Q: What does PBE give for the neutral point defect Va_Al (site 1 of 2) in InGaAl2N4 (I-4) (32 atoms/cell)?
A: The mean outward shift of the defect site's first shell of neighbours is 0.243 Å and the largest shift of a host atom is 0.245 Å.

Task: estimate the PBEsol result for the neutral point defect Va_Sr in SrTiNi2Sb2 (R3m) (24 atoms/cell).
Answer: mean outward shift of the defect site's first shell of neighbours -0.027 Å and largest shift of a host atom 0.064 Å

Task: estimate the r2SCAN result for the neutral point defect Va_As (site 2 of 4) in GaAl7As4Sb4 (P1) (32 atoms/cell).
Answer: mean outward shift of the defect site's first shell of neighbours -0.119 Å and largest shift of a host atom 0.480 Å

Task: estimate the LDA result for a neutral Mg-on-Zn antisite (site 1 of 3) in Mg2CdZn3S6 (P3m1) (36-atom cell).
Answer: mean outward shift of the defect site's first shell of neighbours 0.093 Å and largest shift of a host atom 0.103 Å

Q: What does r²SCAN+D3(BJ) give for a neutral Te-on-Bi antisite (site 2 of 2) in PbBi4Te7 (P-3m1) (36-atom cell)?
A: The mean outward shift of the defect site's first shell of neighbours is -0.047 Å and the largest shift of a host atom is 0.067 Å.

Task: estimate the r²SCAN+rVV10 result for the neutral point defect W_Se (site 4 of 4) in ordered W0.5Mo0.5Se2 (C2/m) (24 atoms/cell).
Answer: mean outward shift of the defect site's first shell of neighbours -0.135 Å and largest shift of a host atom 0.137 Å

Task: estimate the r2SCAN result for the neutral point defect Va_Al in MgAlB4 (Immm) (24 atoms/cell).
Answer: mean outward shift of the defect site's first shell of neighbours 0.015 Å and largest shift of a host atom 0.043 Å

Q: What does PBEsol give for the neutral point defect As_Sb (site 2 of 2) in ordered InAs0.5Sb0.5 (R3m) (32 atoms/cell)?
A: The mean outward shift of the defect site's first shell of neighbours is -0.121 Å and the largest shift of a host atom is 0.131 Å.

Q: What does LDA give for a neutral Sc vacancy (site 2 of 2) in Sc3InN4 (Pmmm) (32-atom cell)?
A: The mean outward shift of the defect site's first shell of neighbours is 0.135 Å and the largest shift of a host atom is 0.141 Å.

Task: estimate the PBEsol result for the neutral point defect Va_N (site 6 of 6) in In5GaN6 (P3m1) (36 atoms/cell).
Answer: mean outward shift of the defect site's first shell of neighbours -0.052 Å and largest shift of a host atom 0.150 Å

Task: estimate the PBEsol result for a neutral Cu vacancy in Eu2AgCuP2 (P-6m2) (24-atom cell).
Answer: mean outward shift of the defect site's first shell of neighbours 0.067 Å and largest shift of a host atom 0.077 Å

Q: What does PBEsol give for the neutral point defect Ir_Ni (site 3 of 3) in Ni3IrSi4 (Pm) (32 atoms/cell)?
A: The mean outward shift of the defect site's first shell of neighbours is 0.051 Å and the largest shift of a host atom is 0.125 Å.

Q: What does PBEsol give for a neutral N vacancy in HfZrN2 (I41/amd) (32-atom cell)?
A: The mean outward shift of the defect site's first shell of neighbours is 0.029 Å and the largest shift of a host atom is 0.047 Å.

Q: What does PBE give for a neutral O vacancy (site 2 of 6) in MgCd2Zn3O6 (P3m1) (36-atom cell)?
A: The mean outward shift of the defect site's first shell of neighbours is -0.149 Å and the largest shift of a host atom is 0.484 Å.

Task: estimate the PBE result for the neutral point defect Va_Sr in SrAl4 (I4/mmm) (25 atoms/cell).
Answer: mean outward shift of the defect site's first shell of neighbours -0.017 Å and largest shift of a host atom 0.059 Å

Task: estimate the PBEsol result for the neutral point defect Ti_W in TiNbW2Al12 (I4/mmm) (32 atoms/cell).
Answer: mean outward shift of the defect site's first shell of neighbours -0.006 Å and largest shift of a host atom 0.022 Å